According to rev-vdW-DF2, SiH3SiH2 adsorbed on Ru/Si-terminated CsCl-type RuSi(110) precovered with 6.2 CO per nm² (0.97 nm² surface supercell) (remark: this method missed its lab check on clean surfaces; a bond is so stretched that an adsorbate may be little more than its pieces; an adsorbed state may be short-lived) has a shift in adsorption energy vs. the clean surface (positive if weaker) of 1.24 eV.

At the r2SCAN level, a complex of Ga replacing Al and an O vacancy in alpha-aluminum(III) oxide (space group R-3c, rhombohedral) (total magnetic moment 1 μB for q = -1 and 0 μB for q = -2) (remark: a lower electronic state was found; such barriers missed their lab check, and real ones can be far lower) shows a classical thermal barrier for electron capture from the 1D configuration-coordinate model, starting charge state -1 of 0.15 eV and a nonradiative electron capture barrier in the Marcus approximation, charge state -1 before capture of 0.14 eV.

According to PBE0-D3(BJ) on r²SCAN+rVV10 geometries, one Ar atom in amorphous TiSi2O6 (at one cell's lowest site, centred 3.07 Å from the nearest atom of the undisturbed glass, closest contact Ar to O 3.14 Å) (remark: not checked against measurements; a learned potential made the glass) has a solution energy E_sol (gas-phase reference, negative = bound) of -0.23 eV.

According to HSE06 ΔSCF on r²SCAN+rVV10 geometries, a Si atom (in C4H12N2Si; bonded to 2 N, and to 2 O of the surface) of reacted SiH(NMe2)3 (split into C4H12N2Si (on Ga and O), H (on Ga) and C2H6N (on Ga)) on clean β-Ga2O3(010) surface (coverage = 0.73/nm2) (remark: not checked against measurements; the surface is metastable, as it has a lower form; other products may be lower) has a Si 2p3/2 binding energy shift referenced to Si bonded to H and 3 N in gaseous SiH(NMe2)3 of 1.93 eV.

At the HSE06 on r²SCAN geometries level, the nearest metal to an H on metal at an O vacancy holding two H (charge +2) in indium zinc oxide (amorphous, 2 In per 1 Zn) (remark: such values missed their lab check, which had only other elements; a learned potential made the glass; some sites include a lasting rearrangement of the glass) shows a site-averaged magnitude of C_Q for ¹¹⁵In (6 sites with In in that position) of 245 MHz, a ¹¹⁵In nuclear quadrupole coupling constant C_Q (absolute value, minimum over 6 indium sites) of 190 MHz, a ¹¹⁵In quadrupole coupling e²qQ/h (C_Q), largest magnitude among 6 sites occupied by In of 373 MHz and a standard deviation (1σ) of the magnitude of the ¹¹⁵In quadrupolar coupling constant C_Q over 6 In sites of 66 MHz.

According to r²SCAN on r²SCAN+rVV10 geometries, an N atom (bonded to 2 C and Sn; N-C 1.44 to 1.45 Å, N-Sn 2.07 Å) of intact adsorbed Sn(NMe2)4 on hydroxylated monoclinic HfO2(-111), with 2.3 terminal OH and 2.3 bridging OH per nm² (coverage 0.76 per nm²) (remark: at best metastable, as a reacted form is lower) has an initial-state Bader charge of N (no core hole) of -1.28 e, a final-state Bader charge of N, including the core-hole charge of -1.19 e and an increase in the adsorbate's Bader electron population with the core hole (an overestimate of the charge transfer) of 0.15.

At the HISS + transition-state theory with a kT/h prefactor level, a Si3≡Si• dangling bond near the HfO2/Si(001) interface (0.7 Å into the Si from interface 2, the lower (001) face of Si against HfO2, total charge 0, reaction: among the atoms of Si-H + HCl, a step that breaks Si-H, O-H and Hf-Cl and forms Si-Cl, Hf-Cl, Hf-H and H-H) (remark: one path at one site in one model; a more direct path may be much lower; not checked against measurements) shows an order of magnitude, log10(k/s⁻¹), of the forward rate with zero-point vibrational energy correction at 125 °C of -7.0, an order of magnitude, log10(k/s⁻¹), of the forward rate with zero-point vibrational energy correction at 400 °C of 1.4, a log10 of the ZPE-corrected reverse rate constant in s⁻¹ at 125 °C of -9.1 and a log10 of the ZPE-corrected reverse rate constant in s⁻¹ at 400 °C of 0.1.

According to HSE06, Ni on Zr's site in monoclinic ZrO2 (space group P21/c) (charge +2, spin 1, about C1 symmetry, nucleus: Zr with 7 O at 2.03 to 2.38 Å, 2.38 Å from the atom with the most spin) (remark: hardly checked against measurements for such a metal; a lower, rearranged state exists; the isotropic part is numerically unsure by about 3 MHz; the isotropic part lacks core polarization) has a smallest-magnitude principal value of the ⁹¹Zr hyperfine tensor of 7.65 MHz, a ⁹¹Zr principal hyperfine coupling constant of intermediate magnitude of 8.67 MHz and a largest-magnitude principal value of the ⁹¹Zr hyperfine tensor of 9.23 MHz.

At the r²SCAN on HSE06 geometries level, Y on Al's site next to a vacancy of N in wurtzite AlN (space group P63mc) (charge +2, spin 1/2, about Cs symmetry, nucleus: N with 4 Al at 1.84 to 1.92 Å, 1.84 Å from the atom with the most spin, mean of 2 alike) shows a C_Q(¹⁴N) of 0.48 MHz and an integrated spin magnetization in the atom's Voronoi volume of 0.040 electrons.

At the rev-vdW-DF2 level, the reaction SiH2I2* → SiH2I* + I* on Si-terminated PtSi(011) (axes b < a < c) precovered with 4.4 PF3 per nm² (1.58 nm² surface supercell) (remark: the layer has a lower arrangement that the search missed; the surface itself rearranges; the layer rearranges into a higher form than its reference, and a lower one may exist; the search may have missed a lower arrangement of the layer) shows a length of the breaking Si-I bond in the transition state of 2.70 angstrom, a modulus of the imaginary harmonic frequency of the transition structure on a rigid slab of 97 cm^-1, a Bader charge on the adsorbate in the transition state (net) of 0.18 e and a ΔZPE‡ (forward) of -0.03 eV.

At the DD-r²SCAN level, Tc on Sn's site in rutile SnO2 (space group P42/mnm) (in its lowest form at each charge) (remark: not checked against measurements) shows a (+1/+2) CTL above the VBM of 1.14 eV, a pressure coefficient of the (+2/+1) charge transition level with respect to the valence band edge of 4 meV/GPa and a shift per unit pressure of the (+2/+1) trap depth measured from the conduction band edge, E_C − E_T of 49 meV/GPa.

According to B3LYP-D4/C-PCM, hydrolytic Si–N scission mediated by aqueous H3PO4 in a Si(OH)3-NHSi(NH2)3 cluster representing silicon nitride (3 extra explicit H2O, [etchant] = 1 M, associative pathway) (remark: this method missed its lab check; ωB97M-V's Si-N barriers are far below those from measured etch rates) has a Gibbs free energy rise ΔG (25 °C, between the two barrier-defining points of ωB97M-V) of 82.9 kJ/mol.

At the G0W0@ωB97X-D3(BJ)//ωB97X-D3(BJ) level, gaseous SiHMe(OEt) (name: ethoxohydrido(methyl)silicon) (remark: not checked against measurements) shows a BE of occupied level 19 (levels counted from the highest, degeneracies grouped) of 31.0 eV.

According to HSE06 at r²SCAN's lattice, a complex of S replacing O and a Zn vacancy in wurtzite zinc monoxide (space group P6_3mc, hexagonal) (charge state -2, Cs symmetry) has an average distance between the defect S atom and 3 neighboring Zn atoms of 2.247 angstrom.

According to HSE06, a complex of Al replacing Si and antisite N on the O sublattice in disilicon dinitride oxide (space group Cmc2_1, orthorhombic) (charge 0, spin 1, about C1 symmetry, nucleus: N with 3 Si at 1.70 to 1.74 Å, 2.73 Å from the atom with the most spin) has an a_iso(¹⁴N) of 3.51 MHz, an axial part b of the ¹⁴N hyperfine interaction (A∥ = a_iso + 2b) of 1.92 MHz, a C_Q(¹⁴N) of -1.90 MHz, an electric field gradient asymmetry parameter of 0.02, an integrated spin magnetization in the atom's Voronoi volume of 0.063 electrons and an atomic s spin population ρ_s (PAW sphere) of 0.003 electrons.

According to HSE06 on r²SCAN geometries, a Zn atom (bonded to 4 O; 3.90 Å from the defect) at an O vacancy (charge +2; the missing O was bonded to 4 In; nearest metals In at 1.7 Å, In at 2.5 Å, In at 2.7 Å, In at 2.7 Å and Zn at 3.5 Å) in indium zinc oxide (amorphous, 1 In per 1 Zn) (remark: such values missed their lab check; a learned potential made the glass; the structure isn't a minimum in HSE06) has a QCC C_Q for Zn-67 of 23.6 MHz.

According to r2SCAN, decohesion between adjacent (001) planes in zirconium disilicide (space group Cmcm, orthorhombic) (C49-type, c < a < b, cut at a 1.83 Å plane spacing, both faces terminated by Zr and Si together) has a broken-bond density of 32.8 per nm² and a P-wave modulus perpendicular to the plane of 297 GPa.

According to r²SCAN+rVV10, aniline adsorbed on GaN(0001), with H on three in four of the top Ga atoms (coverage 0.95 per nm², intact) (remark: the slab has an unscreened polarization field; a bond of the surface opens) has a distortion energy of the surface on adsorption of 0.49 eV, a molecular deformation energy on adsorption of 0.14 eV, an adsorbate-slab interaction energy, excluding deformation energies of -2.54 eV and a nonlocal dispersion component of E_ads of -0.48 eV.

According to optB86b-vdW on r²SCAN geometries, Ir replacing Sc in AlSc (space group Pm-3m, cubic) (element-rich limits at μ_i = μ_i(pure element) or where a vacancy formation energy reaches zero, other compounds neglected) (remark: not checked against measurements; may not be converged with the cell's size) has a defect formation energy of dissolved Ir, Sc-rich chemical potentials, bulk Ir reference of -0.07 eV and a defect formation energy of dissolved Ir, Al-rich chemical potentials, bulk Ir reference of -1.02 eV.

At the HSE06 on r²SCAN+rVV10 geometries level, t-HfO2:K (P42/nmc) with 6.25% K on the cation sublattice and 4.69% charge-compensating V_O on the O sublattice (fully relaxed Hf30K2O61 supercell, one special quasi-random structure) (remark: not checked against measurements; the polar phase is strongly distorted; the tetragonal cell is distorted, and is tetragonal only on average) shows an offset of the highest occupied level from that of the polar Pca2_1 phase, aligned at the anions of -0.38 eV and a conduction-band offset relative to the polar Pca21 phase (anion-aligned) of 0.12 eV.

At the LAK with a full core hole on r²SCAN geometries level, an O atom (neighbours Ga at 1.82 Å (which has 4 O), In at 2.08 Å (4 O), In at 2.17 Å (5 O); 2.42 Å from the defect) at an O vacancy (charge +2; the missing O was bonded to 3 In and 1 Ga; nearest metals Ga at 2.2 Å, In at 2.3 Å, In at 2.8 Å and Ga at 3.9 Å) in amorphous In-Ga-Zn-O (In:Ga:Zn = 10:1:1) (1 eV broadening applied, energy calibrant: measured ZnO peak) (remark: not checked against measurements; a learned potential made the glass; includes a lasting rearrangement of the glass) shows an O K-edge XAS peak cross-section (1st of 2 peaks) of 0.88 Mb and an O K-edge XAS peak cross-section (peak 2 of 2) of 0.95 Mb.

According to HSE06, an O dangling bond (backed by one Ge) near the interface of GeO2 on Ge(111) (a-GeO2, 5.3 Å from interface 2, E_F at Ge VBM, chemical potential from the H2 molecule) (remark: one site in one model; not checked against measurements) has an E^f (q = 0), H-passivated site as reference of 3.14 eV and an E^f (q = -1), H-passivated site as reference of 2.54 eV.

At the RPBE level, Ag diffusion along the coincidence interface of Cu(111) with β-Si3N4(0001) (coincidence-site match of 9:1 surface cells, θ = 0°, Si3N4 strain -0.3%, -0.3%) (remark: the same calculation in r2SCAN missed its lab check; an idealized interface; may depend on the cell's width) shows a minimum activation energy over directions, referenced to bulk diffusion of -0.16 eV and a lowest grain-boundary diffusion activation energy relative to bulk, including the segregation energy of -0.41 eV.

According to r²SCAN on HSE06 geometries, a complex of Ge replacing Si and Mg replacing Si in beta-trisilicon tetranitride (charge -1, spin 1/2, about Cs symmetry, nucleus: Mg with 4 N at 1.92 to 2.00 Å, part of the defect, 2.0 Å from the atom with the most spin) has an e²qQ/h for ²⁵Mg of 9.66 MHz and an integrated spin magnetization in the atom's Voronoi volume of -0.002 electrons.

According to r2SCAN, an O atom (bonded to 3 Ga; 3.25 Å from the defect) at interstitial H (charge +1; as a hydroxyl; nearest metals Ga at 2.5 Å, Ga at 2.6 Å, Ga at 2.6 Å, Ga at 3.1 Å and Ga at 3.2 Å) in amorphous In-Ga-Zn oxide (In:Ga:Zn = 1:4:1) (remark: not checked against measurements; a learned potential made the glass; without the cell's charged background, about 0.2 eV higher per unit of positive charge; with the core hole its sign may differ) has an initial-state chemical shift of the O 1s binding energy from its mean in the defect-free film of 0.99 eV and an initial-state ΔBE(O 1s) vs. the same atom without the defect of 0.21 eV.

At the r²SCAN-D4/SMD//B3LYP-D4 with no outer waters and a literature proton hydration energy level, the equilibrium [Ru(C2H7NO)(H2O)4]²⁺ + H2O ⇌ [Ru(C2H7NO)(OH)(H2O)4]⁺ + H⁺ in aqueous solution (ligand, in any protonation state: ethanolamine) (remark: the same calculation in ωB97M-V/SMD missed its lab check; the method's mean absolute error on like measurements is 4.0 log units) shows a dissociation constant (pKa, 25 °C) of 10.0.

According to HSE06, a complex of antisite C on the Si sublattice and S replacing C in 4H-carborundum (4H polytype, charge +1, spin 1/2, on the hexagonal site of C and the quasi-cubic site of Si, about Cs symmetry, nucleus: C with 1 C at 1.56 Å and 3 Si at 1.89 to 1.96 Å, 1.56 Å from the atom with the most spin, mean of 2 alike) has a ¹³C Fermi contact term a of -16.3 MHz, an axial component b of the carbon-13 hyperfine tensor (A∥ = a + 2b) of 1.56 MHz, an integrated spin magnetization in the atom's Voronoi volume of 0.013 electrons, an atomic s spin population ρ_s (PAW sphere) of -0.003 electrons and a p contribution to the site's PAW-sphere spin magnetisation of -0.009 electrons.

At the r²SCAN+rVV10 with HSE06 band edges level, I replacing Te in BiSbTe3 (space group P2/m, monoclinic) (ordered alloy, 2n site, 1 Sb + 2 Bi nearest neighbours at a mean 3.04 Å) (remark: a further charge may be stable; this method missed its lab check) shows a highest stable charge state of 1 e and a lowest stable charge state of 0.00 e.

At the r2SCAN level, an O vacancy with added NH near the interface of monoclinic HfO2(001) on amorphous SiO2 (6.2 Å into the amorphous SiO2 from interface 1) (remark: one site in one model; not checked against measurements) shows a passivation reaction energy (negative if exothermic) exchanging atoms with N2 molecules and H2 molecules (Fermi level at mid-gap of monoclinic HfO2) of -2.43 eV and a passivation reaction energy (negative if exothermic) from NH3, releasing H2 (Fermi level at mid-gap of monoclinic HfO2) of -1.44 eV.

At the rev-vdW-DF2 level, an ordered monolayer of the thiol C11H24S (R-SH → RS* + H*, R = undecyl, H* on a surface anion) on uncoated rutile-phase TiO2(110) (3.49 molecules per square nanometre, with 2 in the computational cell) (remark: this kind of calculation missed its lab check; sensitive to the slab's thickness; such changes were mostly too negative; protons moved, so the layer isn't quite the equation's product) shows a work function shift ΔΦ on coating (vacuum-level step, excluding band bending) of -1.22 eV.

According to r²SCAN on PBEsol geometries, Cr on Mo's site at the 1/2⟨111⟩ 71° mixed dislocation in Mo (space group Im-3m) (Burgers vector 1/2⟨111⟩, line along ⟨111⟩, glide plane (110), one defect per 8.1 Å of line) (remark: this method missed its lab check in other metals) has a binding energy to the dislocation (positive = attractive) of 0.72 eV.

According to r2SCAN, CuYP2S6 monolayer, CuInP2S6 structure type (paraelectric phase, fully relaxed) (remark: not checked against measurements) has a relative energy (polar phase taken as zero) of 219.45 meV per 10-atom cell.